First-principles data

formula, system, method, remark, result
hydroxylated monoclinic ZrO₂(1̄11) with 4.5 bridging OH nm⁻², "reaction MoCl5 → MoCl4* + Cl* at a full inhibitor layer of acetylacetone (enol) (bound by Hacac + OH* → C5H7O2* + H2O; 3.0 per nm²), 1.33 nm² surface unit cell", rev-vdW-DF2//r2SCAN+rVV10, "not checked against measurements; an unconfirmed saddle; the adsorbed precursor is ionized, so this holds only at about one per cell", activation barrier (from the adsorbed state) 1.12 eV
clean 2×1-reconstructed Si(001) surface with one P impurity just beneath the reaction site, "reaction Si2H6(g) → Si2H5* + H* (dissociative adsorption) at the two atoms of one dimer (bare Si and bare Si), surface cell area 2.36 nm²", r2SCAN+rVV10, this method missed its lab check on barriers, activation barrier (from the adsorbed state) 0.42 eV; transition-state energy (relative to the separated reactants) -0.18 eV; reverse barrier 2.30 eV; overall barrier (largest rise from any state to a later one) 0.42 eV
non-crystalline Hf₂Si₂O₅N₂, "reaction Si-N + HF → Si-F + H-N of one molecule with one Si-N bond, attack at Si bearing 2 O and 2 N, one 1.7 Å bond chosen as representative, leaving N attached to 3 Si with its other bonds 122° and 123° from it", rev-vdW-DF2 on r2SCAN+rVV10 geometries, "barely checked against measurements; a learned potential made the glass; other bonds change too; probably about 0.2 eV too low, to judge by coupled cluster on molecules; the search is unsure in glasses with a metal; includes the molecule's move from another atom, where it may react more easily; the attacked bond doesn't fully break; a higher saddle may lie on the way", activation barrier (from the molecule's lowest state beside the bond) 1.77 eV
non-crystalline Ta₂O₅, "reaction Ta-O + NH3 → Ta-NH2 + H-O of one molecule with one Ta-O bond, site selected as typical, Ta–O distance 2.02 Å, first shell of 6 O for the attacked Ta and 2 Ta for the leaving O, Ta–O–Ta = 167°", r2SCAN on r2SCAN+rVV10 geometries, "barely checked against measurements; a learned potential made the glass; other bonds change too; probably about 0.2 eV too low, to judge by coupled cluster on molecules; the search is unsure in glasses with a metal; includes the molecule's move from another atom, where it may react more easily; the attacked bond doesn't fully break; a higher saddle may lie on the way", activation barrier (from the molecule's lowest state beside the bond) 2.67 eV
hydroxylated m-HfO₂(1̄11) with 2.3 terminal and 2.3 bridging OH groups per nm², "reaction O-H* + HfI4 → O-HfI3* + HI (first ligand exchange), surface cell area 1.31 nm²", RPBE//r2SCAN+rVV10, r2SCAN+rVV10 missed its lab check on barriers; a higher saddle may lie on the way; a lower path may exist; other bonds change too, "activation barrier (from the adsorbed state) 0.54 eV; overall barrier (largest rise from any state to a later one, desorption included) 0.54 eV"
amorphous SiO2 with 4.1 OH per nm², "reaction O-H* + SiMe(OMe)3 → O-SiMe(OMe)2* + MeOH (first ligand exchange), 1.45 nm² cell", HSE06-D3(BJ)//r2SCAN+rVV10 with a ωB97M-V cluster correction, r2SCAN+rVV10 missed its lab check on barriers; one patch of a glass that a learned potential made, "activation barrier (from the adsorbed state) 1.37 eV; transition-state energy (relative to the separated reactants) 0.04 eV; reverse barrier (from the adsorbed products) 1.30 eV; overall barrier (largest rise from any state to a later one, desorption included) 1.37 eV"
amorphous Si3N4 with 4.3 NH2 and 4.3 NH per nm², "reaction N-H* + HfCl4 → N-HfCl3* + HCl (first ligand exchange), surface cell area 1.16 nm²", r2SCAN+rVV10, this method missed its lab check on barriers; a lower path may exist; its edge-sharing tetrahedra may be unusually reactive; one patch of a glass that a learned potential made, "activation barrier (from the adsorbed state) 1.20 eV; transition-state energy (relative to the separated reactants) -0.87 eV; reverse barrier (from an intermediate) 0.29 eV; overall barrier (largest rise from any state to a later one, desorption included) 1.50 eV"
otherwise H-covered Ge(110), "reaction Br* + H* → HBr(g) (recombinative desorption) at two bonded surface atoms (Ge-Br and Sn-H), 1.36 nm² cell", r2SCAN+rVV10, this method missed its lab check on barriers, "activation barrier 1.68 eV; reverse barrier (from the adsorbed products) 0.14 eV; overall barrier (largest rise from any state to a later one, desorption included) 1.84 eV"